Computed values

Formula	Symmetry	System	Method	Result
AlB2-type scandium diboride	P6/mmm	-	HSE	density of electronic states g(E) within roughly 0.4 eV on either side of the Fermi level 0.218 states/eV per atom
Ag2Ni3Pd3Sn4	P2/m	neutral Pd vacancy (14-fold site), 24-atom cell	BEEF-vdW	density of electronic states g(E) within roughly 0.4 eV on either side of the Fermi level 0.408 states/eV per atom
AgGaSc	P-6m2	neutral interstitial H, 36-atom cell	r2SCAN-L	density of electronic states g(E) within roughly 0.4 eV on either side of the Fermi level 0.577 states/eV per atom
chromium(III) selenide	P-31c	Zn substituting for Cr (site 2 of 3), 1 in 16	optB86b-vdW	density of electronic states g(E) within roughly 0.4 eV on either side of the Fermi level 0.362 states/eV per atom; net spin magnetization integrated over the cell 44.05 Bohr magnetons; largest single-site spin moment (m_max) 3.021 Bohr magnetons
Sr3Mn2FeO9	P3m1	neutral Mn-on-Sr antisite (site 3 of 3), 45-atom cell	GGA-PBEsol	density of electronic states g(E) within roughly 0.4 eV on either side of the Fermi level 0.192 states/eV per atom; spin polarization near the Fermi level 47.22 %; net spin magnetization integrated over the cell 17 Bohr magnetons; largest single-site spin moment (m_max) 3.227 Bohr magnetons
Y8ZnAl2	P-1	-	r2SCAN+SOC	density of electronic states g(E) within roughly 0.4 eV on either side of the Fermi level 0.961 states/eV per atom
CoFe7	Pmmm	neutral Fe vacancy (site 1 of 5), 32-atom cell	vdW-DF2	density of electronic states g(E) within roughly 0.4 eV on either side of the Fermi level 1.018 states/eV per atom; spin polarization near the Fermi level 4.76 %; largest single-site spin moment (m_max) 2.553 Bohr magnetons
VMoSi2Ge2	Aem2	-	HSE	density of electronic states g(E) within roughly 0.4 eV on either side of the Fermi level 0.275 states/eV per atom; Voigt–Reuss–Hill shear modulus 146.6 GPa; isotropic Young's modulus in the Voigt–Reuss–Hill (VRH) scheme 350.1 GPa; highest zone-center phonon frequency of the computed cell 370.1 cm^-1; excess enthalpy over a mechanical mixture of Cmme VMoGe4 and Cmme VMoSi4 27.20 meV per atom; νH 0.194